a-SiCN:H (39 at.% H, Si36N22C28H54), reaction Si-H + H2O → Si-OH + H2 of one molecule with one Si-H bond, at one 1.48 Å bond picked for a low product, with the attacked Si bonded to 2 H, 1 N and 1 C, and the leaving H to 1 Si, at the transition state by r2SCAN+rVV10 (remark: the glass is a bond-switching model) => net atomic charge on the attacked Si (Bader) 2.89 e, Bader charge on the leaving H atom -0.56 e, atoms-in-molecules (AIM) net charge of the molecule's oxygen -1.32 e, partial charge (Bader) on the transferred H 0.49 e
Si27C18O45H54 supercell representing low-k OSG (SiCOH) with 2 terminal methyls per 3 Si, reaction Si-O + HCl → Si-Cl + H-O of one molecule with one Si-O bond, at one 1.62 Å bond picked as typical, with the attacked Si bonded to 3 O and 1 C, and the leaving O to 2 Si at an angle of 150° to the bond, before the molecule comes by r2SCAN+rVV10 (remark: the glass is a bond-switching model) => net atomic charge on the attacked Si (Bader) 3.16 e, Bader charge on the leaving O atom -1.64 e